Simulation summary

Mg₄Ti₃N₆ (R3̄m, rhombohedral) by DFT (r2SCAN) → magnetic moment per atom 0.00 μB/atom
Ga2Ge2O7 (P21/c) by DFT (r2SCAN) → modulus of elasticity in shear 56 GPa, Young's modulus E 146 GPa
LiCd₈Be₆AlTe₁₆ (P4̄, tetragonal) by r2SCAN+rVV10 → incompressibility 46 GPa
Li₄BaZn (Pmmm, orthorhombic) by DFT (r2SCAN) → density 2.47 g/cm³, formation energy with respect to competing phases 29 meV per atom, energy of cohesion 1.68 eV per atom, density of states at the Fermi level 0.58 per eV per atom
BaLaPd₂As₂O₂ (Pmma, orthorhombic) by DFT (r2SCAN) → atomic volume 20.9 Å^3/atom
Ag₂CdSiSe₂S₂ (C2, monoclinic) by hybrid DFT (HSE06) → E_form -0.52 eV per atom
LiMg₂Hf₉N₁₂ (P3̄m1, trigonal) by DFT (r2SCAN) → incompressibility 258 GPa
NiTa2O6 (P42/mnm) by r2SCAN+U (remark: without LO-TO splitting) → ω_max(Γ) 886 cm⁻¹
NbSb31O48 (P1) by r2SCANh (remark: the magnetic order is undecided) → site magnetic moment (max.) 0.72 μB, spontaneous magnetization 0.02 T
Rh3SnBi (Pnma) by DFT (r2SCAN) → calculated band gap 0.00 eV
Nb₂B₃(131) surface (Cmcm, orthorhombic) by DFT (r2SCAN) → r2SCAN-calculated hydrogen adsorption energy ΔE_H -0.59 eV, r2SCAN-calculated chlorine adsorption energy ΔE_Cl -1.73 eV, hydrogen adsorption energy minus chlorine adsorption energy with the r2SCAN meta-GGA functional 1.14 eV
BaMgHfSe₄ (Pnma, orthorhombic) by DFT (r2SCAN) → density 5.90 g/cm³, energy of cohesion 4.64 eV per atom
LuPaO₄ (C2/m, monoclinic) by hybrid DFT (HSE06) → calculated band gap 4.52 eV
Y2Zr2O7 (Fd-3m) by hybrid DFT (HSE06) → calculated band gap 4.39 eV
PbMg₃Ti₄O₁₂ (Im3̄, cubic) by DFT (r2SCAN) → modulus of elasticity in shear 120 GPa, Young's modulus E 302 GPa
RbNb₅O₁₃ (P2/c, monoclinic) by DFT (r2SCAN) → calculated band gap 3.03 eV
Hf₃Cu₄Sn₄(100) surface (Cm, monoclinic) by DFT (r2SCAN) → surface formation energy 1.38 J/m^2
ordered Cd₀.₅Zn₀.₅S (I4̄2d, tetragonal) by the study of doping limits (r2SCAN+rVV10, against HSE06's band edges) → p-type Fermi level limit above Ev -0.17 eV, upper limit of the Fermi level under n-type doping, measured down from the CBM -0.35 eV
GaMoO₃ (C2/m, monoclinic) by r2SCAN+U → atomic volume 12.0 Å^3/atom
La₃GeTe₂(001) surface (I4/mmm, tetragonal) by r2SCAN+rVV10 → surface formation energy 0.45 J/m^2
CmGe₂₆Si₂₆P (R3m, rhombohedral) by DFT (r2SCAN) → site magnetic moment (max.) 6.66 μB, spontaneous magnetization 0.00 T, ferromagnetic stabilization energy relative to the lowest competing magnetic order -1 meV per magnetic atom
ordered W₀.₅Mo₀.₅B₄ (P6̄m2, hexagonal) by DFT (r2SCAN) → modulus of elasticity in shear 227 GPa, Young's modulus E 544 GPa
CsRbTlAlS₄ (C2, monoclinic) by DFT (r2SCAN) → density 3.70 g/cm³, formation energy with respect to competing phases 69 meV per atom, energy of cohesion 3.47 eV per atom
CoNiSi (P6₃/mmc, hexagonal) by DFT (r2SCAN) → atomic volume 10.7 Å^3/atom